formula, space group, functional, remark, result
"Ti5Al2C3(0001) (R-3m) on an AlN(10-10) (P63mc) substrate, lattice match 4", -, r2SCAN+rVV10, -, shortest distance across the interface 2.10 Å; interface dipole (ID) 1.30 eV
ZrO2(101) (P42/nmc) on a Bi2Se3(0001) (R-3m) substrate, -, r2SCAN+rVV10, -, work of separation W_sep 0.302 J/m²; shortest distance across the interface 3.10 Å; interface dipole (ID) 0.143 eV
CoAl2O4(110) (Fd-3m)/InP(110) (F-43m) interface, -, r2SCAN+rVV10 with HSE06 band edges, -, VBO (film relative to the substrate) -1.61 eV; CBO (film relative to the substrate) 2.09 eV
"Mg(0001) (P63/mmc) on a MnPt(110) (P4/mmm) substrate, lattice match 2", -, r2SCAN+rVV10, -, work of separation W_sep 2.98 J/m²; shortest distance across the interface 2.63 Å; contact potential V_c -0.726 eV
K3Mo4O12, Im-3m, r2SCAN, -, misfit strain for the best simple symmetry-preserving match to SrTiO3(111) 0.6 %
Fm-3m ZrN(100) on Immm V3B4(110), -, r2SCAN+rVV10, -, work of separation W_sep 2.61 J/m²; shortest distance across the interface 1.60 Å; contact potential V_c -2.70 eV
"NaMgF3(101) (Pnma)/SrMoO4(001) (I41/a) interface, lattice match 2", -, r2SCAN+rVV10 with HSE06 band edges, -, VBO (film relative to the substrate) -1.38 eV; CBO (film relative to the substrate) 3.05 eV
interface of AlGaN (Al fraction 0.8125) with GaN on Al0.5Ga0.5N(10−10), -, HSE06 + spin-orbit coupling, -, CBO (second layer relative to the first layer) -0.879 eV; calculated energy gap of the first layer 4.94 eV; calculated energy gap of the second layer 3.38 eV
WSe2(0001) (P63/mmc)/CdSe(0001)A (P63mc) interface, -, r2SCAN+rVV10 with HSE06 band edges, -, VBO (film relative to the substrate) 1.12 eV; CBO (film relative to the substrate) 1.08 eV
"Cu(110) (Fm-3m) contact to BaSnO3(110) (Pm-3m), lattice match 2", -, r2SCAN+rVV10 with HSE06 band edges, this method failed a lab check: a barrier's change between two metals on one substrate, Schottky barrier to the conduction band -0.324 eV; Schottky barrier to the valence band 2.91 eV
HfS2 on phosphorene, -, HSE06 with r2SCAN's spin-orbit shift, -, calculated energy gap of the bottom layer 1.55 eV; calculated energy gap of the top layer 2.01 eV
NaI(100) (Fm-3m)/BaSi2O5(100) (Pnma) interface, -, r2SCAN+rVV10 with HSE06 band edges, -, VBO (film relative to the substrate) 2.60 eV; CBO (film relative to the substrate) 0.387 eV
MoSe2(0001) (P63/mmc) on a BN(0001) (P63/mmc) substrate, -, r2SCAN+rVV10, -, work of separation W_sep 0.349 J/m²; shortest distance across the interface 3.48 Å; interface dipole (ID) 0.236 eV
Ba3V2O8(01-12) (R-3m) on a BaMg2Bi2(10-11) (P-3m1) substrate, -, r2SCAN+rVV10, -, work of separation W_sep 0.704 J/m²; shortest distance across the interface 1.99 Å; interface dipole (ID) -1.19 eV
interface of In0.125Ga0.875As0.25Sb0.75 with In0.25Al0.75As0.1875Sb0.8125 on InAs(001), -, HSE06 + spin-orbit coupling, -, CBO (second layer relative to the first layer) 0.753 eV; VBO (first layer relative to the second layer) 0.283 eV; calculated energy gap of the first layer 0.344 eV; calculated energy gap of the second layer 1.38 eV
Tl2Ge2O7, Imma, r2SCAN, -, elastic shear modulus 71 GPa; Young's modulus (Y) 189 GPa
P-3m1 MgBr2(0001) on R-3m NiCl2(0001), -, r2SCAN+rVV10, -, work of separation W_sep 0.175 J/m²; shortest distance across the interface 3.59 Å; interface dipole (ID) 0.0243 eV
MgO2H2(0001) (P-3m1)/GaP(110) (F-43m) interface, -, r2SCAN+rVV10 with HSE06 band edges, -, VBO (film relative to the substrate) 0.00105 eV; CBO (film relative to the substrate) 4.33 eV
"Ag(100) (Fm-3m) on a K2Te(111) (Fm-3m) substrate, lattice match 3", -, r2SCAN+rVV10, -, shortest distance across the interface 3.10 Å; interface dipole (ID) 2.53 eV
Bi2Se3O10(100) (C2/c) on a HfO2(100) (P42/nmc) substrate, -, r2SCAN+rVV10, -, work of separation W_sep 0.986 J/m²; shortest distance across the interface 1.79 Å; interface dipole (ID) 1.97 eV
BaCu2S2(001) (Pnma)/BaCu2Se2(001) (Pnma) interface, -, r2SCAN+rVV10 with HSE06 band edges, -, VBO (film relative to the substrate) -0.173 eV; CBO (film relative to the substrate) 0.169 eV
CaSnO3(0001) (R-3)/TiO2(101) (P42/mnm) interface, -, r2SCAN+rVV10 with HSE06 band edges, -, VBO (film relative to the substrate) 1.72 eV; CBO (film relative to the substrate) 3.15 eV
Fm-3m Ir(111) on Fm-3m HfN(100), -, r2SCAN+rVV10, -, work of separation W_sep 4.25 J/m²; shortest distance across the interface 2.67 Å; contact potential V_c 3.46 eV
"Hf5Ge3(0001) (P63/mcm) contact to ZnSe(111)B (F-43m), lattice match 3", -, r2SCAN+rVV10 with HSE06 band edges, this method failed a lab check: a barrier's change between two metals on one substrate, Schottky barrier to the conduction band 0.853 eV; Schottky barrier to the valence band 1.49 eV
Pmmn Ag3Sn(001) on Pnma TlF3(010), -, r2SCAN+rVV10, this method failed a lab check: work of separation, work of separation W_sep 3.23 J/m²
GaSb(110) (F-43m)/CdZnTe2(112) (P-4m2) [zincblende (110)] interface, -, r2SCAN+rVV10 with HSE06 band edges, -, VBO (film relative to the substrate) 0.695 eV; CBO (film relative to the substrate) -0.220 eV
Sr4Cd4SbAs3F4, P4mm, r2SCAN+rVV10, -, net magnetization 0.00 μ_B/atom
Eu on InP(110), -, r2SCAN, -, interfacial energy -3.00 J/m²
Na/GaP(110), -, r2SCAN, -, interfacial energy -0.139 J/m²
Nb(111) (Im-3m) on a RbYS2(0001) (R-3m) substrate, -, r2SCAN+rVV10, this method failed a lab check: work of separation, work of separation W_sep 0.272 J/m²
P63/mmc Zr(10-10) on Pnma PtSi(101), -, r2SCAN+rVV10, -, work of separation W_sep 4.23 J/m²; shortest distance across the interface 2.63 Å; contact potential V_c -1.31 eV
SnO(001) (P4/nmm) on a BeO(10-10) (P63mc) substrate, -, r2SCAN+rVV10, -, work of separation W_sep 0.281 J/m²; shortest distance across the interface 3.13 Å; interface dipole (ID) -0.206 eV